Computed values

Calculations on ordered AlP0.4As0.6 (I-4m2) (P = 1 GPa) with hybrid DFT (HSE06) yield a ΔV/V of -1.183 %.
With hybrid DFT (HSE06), we obtain for Cd6MgS8Zn (P-42m) (P = 1 GPa) a ΔV/V of -1.575 %.
With DFT (r2SCAN), we obtain for CuGe4Se3Te2 (I4mm) (at 4 GPa) a ΔV/V of -6.994 %.
With DFT (PBEsol), we obtain for CrHfN4Ti2 (R3m) (P = 8 GPa) a ΔV/V of -2.626 %.
With DFT (r2SCAN), we obtain for Ga2MgTe4 (I422) (P = 4 GPa) a ΔV/V of -9.573 %.
Calculations on RhTi4Zn (P4/nmm) (P = 4 GPa) with DFT (r2SCAN) yield a ΔV/V of -2.591 %.
With r2SCAN+D3(BJ), we obtain for Ag2S3 (R-3m) (P = 5 GPa) a ΔV/V of -4.572 %.
Calculations on Mo2Re2S7Se (P3m1) (P = 0.5 GPa) with r2SCAN+D3(BJ) yield a ΔV/V of -1.226 %.
With DFT (PBEsol), we obtain for Fe2Ga4Sc (I4/mmm) (P = 6 GPa) a ΔV/V of -4.173 %.
With hybrid DFT (HSE06), we obtain for Ag4AuCuNb2Te8 (I-4m2) (P = 1.5 GPa) a ΔV/V of -6.008 %.
Calculations on alpha-NbPd3 (P = 4 GPa) with DFT (r2SCAN) yield a ΔV/V of -1.736 %.
Calculations on MnIr3Al2 (P-3m1) (at 5 GPa) with DFT (PBEsol) yield a ΔV/V of -1.894 %.
Calculations on C28H22O2S4 (P2_1/c) (P = 1.5 GPa) with r2SCAN+D3(BJ) (remark: doubtful: two programs disagree under rVV10) yield a ΔV/V of -8.851 %.
With hybrid DFT (HSE06), we obtain for Cd4HgSe2Te3 (R3m) (P = 2 GPa) a ΔV/V of -4.078 %.
Calculations on AgIn4Ta5 (P4/mmm) (P = 4 GPa) with DFT (r2SCAN) yield a ΔV/V of -2.468 %.
With DFT (r2SCAN), we obtain for YBa2Ag3O6 (P4/mmm) (at 16 GPa) a ΔV/V of -12.45 %.
Calculations on ordered Mg0.5Cd0.5S (P4/mmm) (P = 3 GPa) with hybrid DFT (HSE06) yield a ΔV/V of -3.382 %.
Calculations on Co5IrNi4 (P3m1) (P = 7.5 GPa) with DFT (PBEsol) yield a ΔV/V of -2.824 %.
With DFT (r2SCAN), we obtain for Al2Co2NiRu (P3m1) (P = 7.5 GPa) a ΔV/V of -3.448 %.
With HSE06+D3, we obtain for Cl2FLa (R3m) (P = 8 GPa) a ΔV/V of -18.58 %.
Calculations on Se3Te3TiZr2 (P3m1) (P = 1.5 GPa) with r2SCAN+D3(BJ) yield a ΔV/V of -4.344 %.
With r2SCAN+rVV10, we obtain for Ge5Mg2O8Zn (P4mm) (P = 1.5 GPa) a ΔV/V of -3.769 %.
Calculations on In2Nb3Zn (P4/mmm) (P = 3 GPa) with DFT (r2SCAN) yield a ΔV/V of -1.993 %.
Calculations on In5N2P2Sb (R3m) (at 2 GPa) with DFT (r2SCAN) yield a ΔV/V of -2.572 %.
Calculations on CaCrRh2 (P4/mmm) (P = 12 GPa) with DFT (PBEsol) yield a ΔV/V of -7.601 %.
Calculations on C14 TiCr2 (P63/mmc) (at 6 GPa) with DFT (r2SCAN) yield a ΔV/V of -2.649 %.
With DFT (r2SCAN), we obtain for MgCuZn2O4 (I-42m) (at 4 GPa) a ΔV/V of -2.639 %.
With DFT (r2SCAN), we obtain for Pt2Si3 (P6_3/mmc) (P = 8 GPa) a ΔV/V of -3.942 %.
With DFT (r2SCAN), we obtain for SrAuAs (P-6m2) (at 1.5 GPa) a ΔV/V of -2.400 %.
With DFT (r2SCAN), we obtain for CaAg2Se4 (I41/a) (at 3 GPa) a ΔV/V of -6.498 %.
Calculations on PbSi7C3Ge5 (R3m) (at 4 GPa) with DFT (r2SCAN) yield a ΔV/V of -3.850 %.
With DFT (r2SCAN), we obtain for Ba2In7Sn (P-4m2) (P = 0.5 GPa) a ΔV/V of -1.204 %.